DFT results

Mn-Pd-In compound MnPd$_{6}$In$_{5}$ (Cmmm, No. 65) by r2SCAN -> plasma energy 6.48 eV, root mean square (RMS) electron velocity on the Fermi surface 9.15 ×10⁵ m/s, ρ$_{0λ}$ product 11.1 ×10⁻¹⁶ Ω m², ħω_p,min 6.30 eV, largest principal plasma frequency 6.75 eV, product of resistivity and electron mean free path along the most favourable axis 10.2 ×10⁻¹⁶ Ω m²
Ca$_{2}$SnGe (calcium tin germanide) (P2$_{1}$/m, No. 11) by r2SCAN -> elastic stiffness C44 38.9 GPa, elastic stiffness C55 27.9 GPa, elastic stiffness C66 30.8 GPa, elastic stiffness C15 -5.2 GPa, elastic stiffness C25 -0.5 GPa, elastic stiffness C35 5.9 GPa
orthorhombic Al$_{2}$Mo$_{3}$O$_{12}$ by r2SCAN -> electric field gradient V$_{zz}$ at Al 0.097 ×10²¹ V/m², Al-site field-gradient asymmetry parameter 0.55, modulus of the aluminum nuclear quadrupole coupling e²Qq/h 0.345 MHz, highest ν$_{NQR}$(Al) 0.098 MHz
CsRb$_{3}$O$_{2}$ (cesium rubidium oxide) (Pn-3m, No. 224) by HSE06 -> theoretical bandgap 2.67 eV
BrCuTe$_{2}$ (P2$_{1}$/c, No. 14) by r2SCAN+rVV10 -> n(Cu 3d) per atom summed over filled states 9.8, occupied Cu 3d band centre relative to the VBM -1.59 eV, n(Te 5s) per atom summed over filled states 1.9, occupied Te 5s band centre relative to the VBM -11.40 eV, n(Te 5p) per atom summed over filled states 4.0, occupied Te 5p band centre relative to the VBM -3.13 eV
Br$_{2}$Cl$_{4}$NiRb$_{2}$ (I4/mmm, No. 139) by r2SCAN+U+rVV10 -> energy above the convex hull 150 meV atom⁻¹, ρ 3.71 g/cm^3
Mg$_{2}$Fe$_{3}$As (magnesium iron arsenide) (R-3m, No. 166) by r2SCAN -> electric field gradient V$_{zz}$ at As -7.18 ×10²¹ V/m², As-site field-gradient asymmetry parameter 0.00, modulus of the arsenic nuclear quadrupole coupling e²Qq/h 54.0 MHz, highest ν$_{NQR}$(As) 27.0 MHz
Ag$_{2}$Br$_{2}$ClLi (Cmc2$_{1}$, No. 36) by r2SCAN+rVV10 -> m*$_{h}$,a 1.6 m_e, hole mass along the b-axis 1.6 m_e, hole mass parallel to the c-axis 3.6 m_e
Na3ScSb2Te6 (C2/m) by r2SCAN+rVV10 -> energy above the convex hull 0.0 meV atom⁻¹, cohesive energy per atom 3.18 eV/atom, ρ 5.13 g/cm^3, energy of formation including the spin-orbit interaction -0.815 eV/atom
cubic Br$_{6}$K$_{2}$Sn by r2SCAN+rVV10 -> DOS effective mass m$_{d}$* of the conduction band 0.32 m_e, electron effective density of states (Nc) at room temperature 4.5e+18 cm^-3, energy separation to the next conduction band 3.45 eV, effective hole mass 1.4 m_e, density-of-states mass m$_{d}$* for holes 5.9 m_e, effective density of states at the valence band edge at room temperature 3.6e+20 cm^-3
Ag$_{2}$SSe$_{2}$Zr (C2/m, No. 12) by r2SCAN -> occupied S 3p band centre relative to the VBM -3.31 eV
NaGaHfBr$_{6}$ (sodium gallium hafnium bromide) (P-31c, No. 163) by r2SCAN+rVV10 -> electric field gradient V$_{zz}$ at Br 16.4 ×10²¹ V/m², Br-site field-gradient asymmetry parameter 0.47, modulus of the bromine nuclear quadrupole coupling e²Qq/h 122 MHz, highest ν$_{NQR}$(Br) 63.3 MHz